Calculated properties

Compound, Method, Remark, Calculated gap with tail states [eV]
amorphous Ta0.44Al0.31La0.2Si0.05O1.965, HSE, a learned potential made the glass, 5.03
amorphous Al0.405Si0.375Ta0.12Y0.1O1.807, HSE, a learned potential made the glass, 5.11
amorphous Al40.5Si26.5La22Y11 oxide, r²SCAN, a learned potential made the glass, 4.28
"amorphous TaSiYScOxNy (Ta:Si:Y:Sc = 45:35:15:5, O:N = 60:40)", r²SCAN, a learned potential made the glass, 2.55
amorphous Ta45Si35La20 oxynitride with 40% N, HSE, a learned potential made the glass, 3.52
amorphous La0.5Si0.37Ta0.13O1.815, HSE, a learned potential made the glass, 5.36
amorphous Si0.41La0.3Al0.29O1.705, HSE, a learned potential made the glass, 5.63
amorphous Si0.59Al0.29Sr0.12O1.735, HSE, a learned potential made the glass, 5.72
amorphous La0.5Si0.43Ta0.07O1.785, r²SCAN, a learned potential made the glass, 4.38
"amorphous SiAlYOxNy (Si:Al:Y = 59:29:12, O:N = 80:20)", r²SCAN, a learned potential made the glass, 3.99
amorphous La0.5Si0.26Al0.24O1.63, r²SCAN, a learned potential made the glass, 4.20
"amorphous SiTaOxNy (Si:Ta = 62:38, O:N = 60:40)", HSE, a learned potential made the glass, 3.12